Simulation summary

Ag5Au (space group P-62m) | r²SCAN | nearest neighbours (Ag–Ag): 2.89 Å | nearest neighbours (Ag–Au): 2.90 Å
Ra4NpN5 (space group I4) | r²SCAN | nearest neighbours (Np–N): 2.07 Å | nearest neighbours (Ra–N): 2.78 Å
CoRh (space group P4/mmm) | r²SCAN | nearest neighbours (Co–Rh): 2.60 Å
CsNbMoO6 (space group P3) | r²SCAN | nearest neighbours (Mo–O): 1.81 Å | nearest neighbours (Nb–O): 1.87 Å | nearest neighbours (Cs–O): 3.06 Å
Sr2PdPt3In4 (space group P-4m2) | r²SCAN | nearest neighbours (Pt–In): 2.64 Å | nearest neighbours (Pd–In): 2.68 Å | nearest neighbours (Sr–Pd): 3.44 Å
CuCrZrS4 (space group Cm) | r²SCAN | nearest neighbours (Cu–S): 2.20 Å | nearest neighbours (Cr–S): 2.41 Å | nearest neighbours (Zr–S): 2.52 Å
C5H4O2N2 (space group P2_1) | r2SCAN+rVV10 | nearest neighbours (H–O): 1.04 Å | nearest neighbours (C–H): 1.08 Å | nearest neighbours (C–O): 1.22 Å | nearest neighbours (C–N): 1.33 Å
TaWPd6 (space group Pmm2) | r²SCAN | nearest neighbours (Pd–Pd): 2.70 Å | nearest neighbours (Ta–Pd): 2.72 Å | nearest neighbours (W–Pd): 2.72 Å
Nb2SiC (space group P63/mmc) | r²SCAN | nearest neighbours (Nb–C): 2.21 Å | nearest neighbours (Nb–Si): 2.65 Å
KCuSnTe3 (space group P2_1/m) | r2SCAN+rVV10 | nearest neighbours (Cu–Te): 2.56 Å | nearest neighbours (Sn–Te): 2.90 Å | nearest neighbours (K–Te): 3.53 Å
KCmS4 (space group P4/nbm) | r²SCAN | nearest neighbours (S–S): 2.10 Å | nearest neighbours (Cm–S): 2.91 Å | nearest neighbours (K–S): 3.32 Å
SrLaCu2O5 (space group P4/mmm) | r²SCAN | nearest neighbours (Cu–O): 1.94 Å | nearest neighbours (La–O): 2.50 Å | nearest neighbours (Sr–O): 2.74 Å